DFT results

formula  space group  system  method  remark  result
Fe4Al3Ge  Im-3m  -  RPA@PBEsol  doubtful: it includes the strain energy of another functional's geometry  ΔH_mix relative to FeAl (Pm-3m) and FeGe (Pm-3m) -29.71 meV/atom
HfRuCoGa  F-43m  -  HSEsol  -  Hill shear modulus 126.2 GPa; Hill Young's modulus E_H 318.5 GPa; elastic constant C11 382.2 GPa; elastic constant C12 142.8 GPa; elastic constant C44 130.8 GPa; Voigt-Reuss-Hill Poisson ratio ν_VRH 0.262
MnCd3O4  Pmmm  on the lattice of MgCd3O4  r²SCAN  -  calculated energy band gap 0.00 eV
CePtIn3  I4mm  -  GGA-PBEsol  -  volumetric mass density 9.621 g/cc; average nearest-neighbor distance ⟨d_NN⟩ 2.779 angstrom; average distance from Ce to its 12 nearest neighbors 3.398 angstrom
Cu2Co2PtNi  P4/mmm  +0.5% biaxial strain in the (001) plane  SevenNet-l3i5 (machine-learned potential)  -  wavenumber of the lowest-lying optical phonon at the Brillouin zone centre (negative if imaginary) 77.54 cm-1
Ag2Zn  I4/mmm  +1.2% biaxial strain in the (100) plane  r²SCAN  -  DOS near E_F (about ±0.2 eV) 0.272 states/eV per atom; ⟨v_F⟩ 11.98 10⁵ m/s; strain energy per atom 1.520 meV/atom; direction-averaged in-plane stress σ_ip (positive for tension) 0.877 GPa
barium molybdate(VI)  Cmcm  -  DFT-LDA  -  electron band mass 1.22 m_e
Ag5BrI4  I4/mmm  -1% biaxial strain in the (110) plane  r2SCAN+D4  -  strain energy per atom 1.209 meV/atom; direction-averaged in-plane stress σ_ip (positive for tension) -0.732 GPa
FeCuN  P4/nmm  at 12 GPa  HISS  doubtful; without LO-TO splitting  maximum zone-center phonon frequency (no LO-TO splitting) 580 cm-1
Nb7Au  P4/mmm  -  GFN1-xTB (tight binding)  -  cell volume per atom 17.9 Å³ per atom
Ag2La3In  P4/mmm  -  r2SCAN+rVV10  -  cell volume per atom 28.3 Å³ per atom
In2Al2PSbAs2  Pm  -  HSE  -  calculated energy band gap 1.30 eV
potassium azide  R-3m  +6.75% shear strain between [1-100] and [11-20]  HSE  -  calculated minimum direct band gap 5.675 eV
orthorhombic copper metagermanate  -  -0.5% uniaxial strain along [010]  rVV10  not the ground state  maximum local spin moment 0.646 μB; strain energy per atom 0.264 meV/atom; axial stress under uniaxial loading (tensile positive) -1.369 GPa
InGa2N3  P3m1  +2.4% biaxial strain in the (0001) plane  PBEsol+D3(BJ)  -  calculated energy band gap 0.40 eV
Ca2PBr  R-3m  -  GGA-PBEsol  -  static k value 12.9